DFT results

Task: estimate the r2SCAN meta-GGA result for an O atom (bonded to 1 Ga and 3 Zn; 3.18 Å from the defect) at interstitial H (charge +1; as a hydroxyl; nearest metals Ga at 2.3 Å, Zn at 2.6 Å, In at 2.8 Å, In at 2.9 Å and In at 3.0 Å) in a-InGaZnO4 (remark: such values missed their lab check; a learned potential made the glass; includes a lasting rearrangement of the glass).
Answer: quadrupole coupling C_Q of ¹⁷O -1.90 MHz and field-gradient asymmetry η 0.27

Task: estimate the ωB97M-V//ωB97X-D3(BJ) result for the dipolar dissociation (DD) channel e⁻ + FCO → F⁻ + [CO]⁺ + e⁻ (gas phase) (remark: not checked against measurements).
Answer: thermochemical threshold energy at 0 K 12.35 eV

Q: What does transition-state theory on HSE06-D3(BJ)//r2SCAN+rVV10 give for (dimethylamino)trimethylsilane adsorbed on a-Si3N4 with 4.3 NH2/nm² and 4.3 NH/nm² (1.16 nm² supercell) (remark: not checked against measurements; one patch of a glass that a learned potential made; the slab has a lower form)?
A: The Arrhenius activation energy of molecular desorption (250 °C) is 0.65 eV, the log10 of the rate constant of molecular desorption in s⁻¹ (150 °C) is 10.0, the log10 of the rate constant of molecular desorption in s⁻¹ (250 °C) is 11.5 and the log10 of the rate constant of molecular desorption in s⁻¹ (350 °C) is 12.5.

Task: estimate the r2SCAN+rVV10 result for a 3-atom Al cluster on TiN(111), with a full layer of O in the places of the next N (lowest flat-lying form) (remark: an idealized termination).
Answer: shortest Al-Al distance within the cluster 2.89 Å, shortest distance to a surface O atom 1.82 Å, net Bader charge on the cluster 4.36 e, net Hirshfeld spin moment on the cluster 0.0 μB and adhesion energy against the free cluster frozen in this shape (positive if bound) 7.26 eV